First-principles data

We ran HSE06 on r2SCAN geometries on an O atom (bonded to 1 In and 3 Zn; 2.77 Å from the defect) at an O vacancy holding one H (charge -1; as H on metal; the missing O was bonded to 1 In, 1 Ga and 1 Zn; nearest metals Zn at 1.8 Å, In at 2.4 Å, Ga at 2.8 Å, In at 2.9 Å and Zn at 3.0 Å) in amorphous InGaZnO4 with a low mass density of 5.53 g cm⁻³ (remark: such values missed their lab check; a learned potential made the glass; metals trap two of the electrons, and in HSE06 such forms are almost never as stable as charge +1; includes a lasting rearrangement of the glass) and found that its nuclear quadrupole coupling constant C_Q of ¹⁷O is 1.70 MHz.